First-principles data

When a Cl atom (in ClHSi; bonded to Si, and to Ru of the surface) of reacted SiH3Cl (split into ClHSi (on O and Ru) and 2 × H (on Ru)) on O-precovered Ru(0001) (0.25 ML, hcp sites, 2×2) (coverage 0.99 per nm²) is calculated with r²SCAN on r²SCAN+rVV10 geometries (remark: other products may be lower), the Bader charge of Cl (ground state) is -0.66 e, the Bader charge of Cl (with the core hole, counting its charge) is -0.06 e and the adsorbate's gain of Bader electrons with the core hole (which overstates the charge transfer) is 0.60.
We ran r²SCAN on r²SCAN+rVV10 geometries on a Cl atom (bonded to Zr; one of 4 alike) of intact adsorbed ZrCl4 on silanol-terminated α-quartz SiO2(0001) slab (geminal SiOH: 9.7 nm⁻²) (coverage 0.70 per nm²) and found that its Bader charge of Cl (ground state) is -0.58 e, its Bader charge of Cl (with the core hole, counting its charge) is 0.10 e, its adsorbate's gain of Bader electrons with the core hole (which overstates the charge transfer) is 0.11 and its range of the initial-state Cl 2p3/2 shifts over the like atoms (highest less lowest) is 0.09 eV.